GGA-PBEsol gives the (100) facet of SnPbO3 (C2/m, no. 12) (6.3 Å thick) a γ_surf of 0.30 J/m^2. r²SCAN gives the (100) facet of TiZr2N2 (C2/m, no. 12) (9.2 Å thick) an average distance from each atom to its closest neighbor of 2.078 Å, a distance between the top and bottom atomic planes of the slab of 7.686 Å and a min. internuclear distance of 1.974 Å. MS1 predicts that a neutral As vacancy (site 4 of 4) in In5AlP2As4 (P3m1) (48-atom cell, from the pure elements) (remark: doubtful: it includes the strain energy of another functional's geometry) has an energy of formation of 2.65 eV. HISS+SOC predicts that the (11-20) facet of Al2BPAs2 (P3m1, no. 156) (7.5 Å thick) has a theoretical energy band gap of 1.65 eV. PBEsol+SOC predicts that Nb4CrFeB4 (P4/m) has a total magnetic moment per atom of 0.16 μB per atom. PET-OMAD-S (machine-learned potential) predicts that PdSrP (I4_1md, no. 109) (remark: without LO-TO splitting) has a highest-frequency Γ mode without LO–TO splitting of 327 cm^-1. GGA-PBEsol predicts that a Zn_Ge center in Nb2BGe (P6_3/mmc, no. 194) (substituted fraction x = 1/8) has an electronic DOS in a window of about ±0.4 eV centered on the Fermi energy of 0.437 states/eV per atom. PET-MAD-S 1.6 (machine-learned potential) predicts that the (001) facet of TiBaS4 (C2/c, no. 15) (13.9 Å thick) has a γ_surf of 0.31 J/m^2. r2SCAN+SOC gives the (100) facet of RhV (Cmmm, no. 65) (8.6 Å thick) a work function Φ of 4.56 eV. GGA-PBEsol gives the (110) surface of SrPtIn4 (Cmcm) (13.2 Å film) a work function Φ of 3.57 eV. HSEsol gives Sr5N2Se2 (C2/m, no. 12) a theoretical energy band gap of 1.46 eV. PET-OMat-S (machine-learned potential) predicts that Bi2CuCsS4 (Cmcm, no. 63) has a formation energy per atom of -0.54 eV/atom.